DFT results

DFT (r2SCAN) predicts that a Ga atom (bonded to 4 O; 2.69 Å from the defect) at interstitial H (charge +1; as a hydroxyl; nearest metals Ga at 2.3 Å, Ga at 2.6 Å, Ga at 2.7 Å, Ga at 3.1 Å and Ga at 3.3 Å) in amorphous Ga-Zn-O with Ga:Zn = 2:1 (remark: such values missed their lab check; a learned potential made the glass; includes a lasting rearrangement of the glass) has a ⁷¹Ga quadrupolar coupling constant C_Q of -12.4 MHz and a quadrupolar asymmetry parameter η<sub>Q</sub> of 0.86.